DFT results

Q: What does optB88-vdW give for orthorhombic Ga4NP2As (Pmm2, no. 25)?
A: The density of states within about 0.4 eV of the Fermi energy is 0.027 states/eV per atom.

Task: estimate the DFT (PBEsol) result for orthorhombic Ca4RuIrRh2N4 (Fmmm, no. 69).
Answer: density of states within about 0.4 eV of the Fermi energy 0.443 states/eV per atom, G_VRH 61.20 GPa, Hill-averaged Young's modulus 157.0 GPa, highest phonon frequency at q = 0 for the cell used in the calculation 831.8 cm-1, ΔH_mix relative to Ca2IrRhN2 (Pmmm) and Ca2RuRhN2 (Pmmm) -2.027 meV per atom and ν_VRH 0.282